First-principles data

r2SCAN+rVV10 gives a short-circuited Mo(110)/HfO2(100)/Mo(110) capacitor with a tetragonal (P42/nmc) film (8 cation planes thick, clamped to the polar phase's lattice, pseudocubic indices, fourfold axis in the plane along the polar phase's long axis, bcc Mo strained to fit the film, abrupt single-domain model, planes counted from an interface, mean of both sides) (remark: not checked against measurements) a PDOS of cation plane 1 at the Fermi level of 0.165 per eV per cation, a PDOS of cation plane 2 at the Fermi level of 0.011 per eV per cation, a PDOS of cation plane 3 at the Fermi level of 0.000705 per eV per cation and a PDOS of cation plane 4 at the Fermi level of 5.6e-05 per eV per cation.

r2SCAN+rVV10 predicts that a wurtzite AlN(0001) slab between two RuAl(110) contacts held at equal potential (8 cation planes thick, CsCl-type RuAl strained to fit the film, abrupt single-domain model, planes counted from the interface that the polarization points away from) (remark: not checked against measurements; the electrode is strained by up to 6.2%; an electrode reconstructed) has a PDOS of cation plane 1 at the Fermi level of 0.010 per eV per cation, a PDOS of cation plane 2 at the Fermi level of 0.00079 per eV per cation, a PDOS of cation plane 3 at the Fermi level of 8.6e-05 per eV per cation, a PDOS of cation plane 4 at the Fermi level of 1.5e-05 per eV per cation, a PDOS of cation plane 5 at the Fermi level of 5.9e-05 per eV per cation and a PDOS of cation plane 6 at the Fermi level of 0.00045 per eV per cation.

r2SCAN+rVV10 predicts that a shorted capacitor of monoclinic (P21/c) Hf0.5Zr0.5O2 (001) between Si-ended CoSi2(001) electrodes (8 cation planes thick, ordered alloy, clamped to the polar phase's lattice, twofold axis a along the polar phase's long axis, fluorite-type CoSi2 strained to fit the film, abrupt single-domain model, planes counted from an interface, mean of both sides) (remark: not checked against measurements; the electrode is strained by up to 5.1%) has a PDOS of cation plane 1 at the Fermi level of 0.0655 per eV per cation, a PDOS of cation plane 2 at the Fermi level of 0.00365 per eV per cation, a PDOS of cation plane 3 at the Fermi level of 0.000335 per eV per cation and a PDOS of cation plane 4 at the Fermi level of 1.65e-05 per eV per cation.

r2SCAN+rVV10 gives (0001)-oriented wurtzite-type AlN between Zr(0001) electrodes at zero bias (8 cation planes thick, hcp Zr strained to fit the film, single domain, planes counted from the interface that the polarization points away from) (remark: not checked against measurements; an electrode reconstructed; an interface reacted) a PDOS of cation plane 1 at the Fermi level of 0.057 per eV per cation, a PDOS of cation plane 2 at the Fermi level of 0.0036 per eV per cation, a PDOS of cation plane 3 at the Fermi level of 0.00025 per eV per cation, a PDOS of cation plane 4 at the Fermi level of 2.9e-05 per eV per cation, a PDOS of cation plane 5 at the Fermi level of 9.6e-05 per eV per cation and a PDOS of cation plane 6 at the Fermi level of 0.00061 per eV per cation.

r2SCAN+rVV10 predicts that a shorted capacitor of polar (Pca21) Hf0.5Zr0.5O2 (001) between Mo(110) electrodes (8 cation planes thick, ordered alloy, bcc Mo strained to fit the film, abrupt single-domain model, polarization counted from cubic fluorite, with 1/2 H added for each outermost cation at its top interface, polarized away from the top interface, planes counted from the interface that the polarization points away from) (remark: not checked against measurements) has a PDOS of cation plane 1 at the Fermi level of 0.098 per eV per cation, a PDOS of cation plane 2 at the Fermi level of 0.0066 per eV per cation, a PDOS of cation plane 3 at the Fermi level of 0.00034 per eV per cation, a PDOS of cation plane 4 at the Fermi level of 2.9e-05 per eV per cation, a PDOS of cation plane 5 at the Fermi level of 5.2e-05 per eV per cation and a PDOS of cation plane 6 at the Fermi level of 0.00070 per eV per cation.

r2SCAN+rVV10 gives a shorted capacitor of wurtzite Al0.86Sc0.14N (0001) between Ru(0001) electrodes (8 cation planes thick, ordered alloy with zigzag chains of the rarer cation, hcp Ru strained to fit the film, abrupt single-domain model, planes counted from the interface that the polarization points away from) (remark: not checked against measurements) a PDOS of cation plane 1 at the Fermi level of 0.015 per eV per cation, a PDOS of cation plane 2 at the Fermi level of 0.0012 per eV per cation, a PDOS of cation plane 3 at the Fermi level of 0.00013 per eV per cation, a PDOS of cation plane 4 at the Fermi level of 2.9e-05 per eV per cation, a PDOS of cation plane 5 at the Fermi level of 0.00012 per eV per cation and a PDOS of cation plane 6 at the Fermi level of 0.00076 per eV per cation.

r2SCAN+rVV10 gives a shorted capacitor of polar (Pca21) HfO2 (111) between N-ended MoN(0001) electrodes (6 cation planes thick, NiAs-type MoN strained to fit the film, abrupt single-domain model, polarization counted from cubic fluorite, planes counted from the interface that the polarization points away from) (remark: not checked against measurements; the electrode is strained by up to 5.9%; an electrode reconstructed) a PDOS of cation plane 1 at the Fermi level of 0.026 per eV per cation, a PDOS of cation plane 2 at the Fermi level of 0.0019 per eV per cation, a PDOS of cation plane 3 at the Fermi level of 0.00012 per eV per cation, a PDOS of cation plane 4 at the Fermi level of 1.8e-05 per eV per cation, a PDOS of cation plane 5 at the Fermi level of 0.00019 per eV per cation and a PDOS of cation plane 6 at the Fermi level of 0.0042 per eV per cation.

r2SCAN+rVV10 predicts that a shorted capacitor of wurtzite Al0.67Sc0.33N (0001) between Ti-ended TiN(111) electrodes (6 cation planes thick, ordered alloy with zigzag chains of the rarer cation, rock-salt TiN strained to fit the film, abrupt single-domain model, planes counted from the interface that the polarization points away from) (remark: not checked against measurements; the electrode is strained by up to 5.6%) has a PDOS of cation plane 1 at the Fermi level of 0.064 per eV per cation, a PDOS of cation plane 2 at the Fermi level of 0.0072 per eV per cation, a PDOS of cation plane 3 at the Fermi level of 0.00094 per eV per cation, a PDOS of cation plane 4 at the Fermi level of 0.0010 per eV per cation, a PDOS of cation plane 5 at the Fermi level of 0.0063 per eV per cation and a PDOS of cation plane 6 at the Fermi level of 0.019 per eV per cation.

r2SCAN+rVV10 gives a wurtzite Al0.67Sc0.33N(0001) film sandwiched between two Al(111) electrodes under short-circuit boundary conditions (8 cation planes thick, ordered alloy with zigzag chains of the rarer cation, fcc Al strained to fit the film, abrupt single-domain model, with 1 N added for each outermost cation at its top interface, polarized away from the top interface, planes counted from the interface that the polarization points away from) (remark: not checked against measurements; an electrode reconstructed) a PDOS of cation plane 1 at the Fermi level of 0.0015 per eV per cation, a PDOS of cation plane 2 at the Fermi level of 0.00012 per eV per cation, a PDOS of cation plane 3 at the Fermi level of 2.9e-05 per eV per cation, a PDOS of cation plane 4 at the Fermi level of 1.7e-05 per eV per cation, a PDOS of cation plane 5 at the Fermi level of 0.00012 per eV per cation and a PDOS of cation plane 6 at the Fermi level of 0.00064 per eV per cation.

r2SCAN+rVV10 predicts that an MFM capacitor at 0 V (ferroelectric: tetragonal P4mm KNbO3 (001), both electrodes: Al (001)) (17 cation planes thick, ending in NbO2, fcc Al strained to fit the film, abrupt single-domain model, planes counted from the interface that the polarization points away from) (remark: not checked against measurements) has a PDOS of cation plane 1 at the Fermi level of 0.33 per eV per cation, a PDOS of cation plane 2 at the Fermi level of 0.0060 per eV per cation, a PDOS of cation plane 3 at the Fermi level of 0.47 per eV per cation, a PDOS of cation plane 4 at the Fermi level of 0.0048 per eV per cation, a PDOS of cation plane 5 at the Fermi level of 0.25 per eV per cation and a PDOS of cation plane 6 at the Fermi level of 0.0031 per eV per cation.

r2SCAN+rVV10 gives an MFM capacitor at 0 V (ferroelectric: tetragonal P4mm BaTiO3 (001), both electrodes: Au (001)) (16 cation planes thick, ending in TiO2 below and BaO above, fcc Au strained to fit the film, abrupt single-domain model, polarized toward the top interface, planes counted from the interface that the polarization points away from) (remark: not checked against measurements) a PDOS of cation plane 1 at the Fermi level of 0.052 per eV per cation, a PDOS of cation plane 2 at the Fermi level of 0.0036 per eV per cation, a PDOS of cation plane 3 at the Fermi level of 0.0048 per eV per cation, a PDOS of cation plane 4 at the Fermi level of 6e-05 per eV per cation, a PDOS of cation plane 5 at the Fermi level of 0.00032 per eV per cation and a PDOS of cation plane 6 at the Fermi level of 2.1e-06 per eV per cation.

r2SCAN+rVV10 gives an MFM capacitor at 0 V (ferroelectric: tetragonal P4mm PbTiO3 (001), both electrodes: Pt (001)) (17 cation planes thick, ending in PbO, at -2% biaxial strain, fcc Pt strained to fit the film, abrupt single-domain model, planes counted from the interface that the polarization points away from) (remark: not checked against measurements) a PDOS of cation plane 1 at the Fermi level of 0.16 per eV per cation, a PDOS of cation plane 2 at the Fermi level of 0.032 per eV per cation, a PDOS of cation plane 3 at the Fermi level of 0.0049 per eV per cation, a PDOS of cation plane 4 at the Fermi level of 0.00089 per eV per cation, a PDOS of cation plane 5 at the Fermi level of 0.00013 per eV per cation and a PDOS of cation plane 6 at the Fermi level of 2.4e-05 per eV per cation.